First-principles data

Ba$_4$Al$_4$SnSi$_3$ (P-6m2, no. 187), spin-orbit: if heavy by Eliashberg theory (on r²SCAN's linear response, with PBEsol's spin-orbit correction) → superconducting temperature by isotropic Eliashberg theory 7.1 K, superconducting temperature by anisotropic Eliashberg theory in r2SCAN, with any correction for spin-orbit coupling 7.1 K, electron-phonon coupling λ 1.11, logarithmic mean energy of the phonons that couple in r2SCAN, with any correction for spin-orbit coupling 8.8 meV, Sommerfeld coefficient γ in r2SCAN, with any correction for spin-orbit coupling 27.50 mJ/(mol K²), London penetration depth without defects in r2SCAN, with any correction for spin-orbit coupling 98 nm
CdInPS (R3m, no. 160) by r²SCAN → calculated band gap 1.14 eV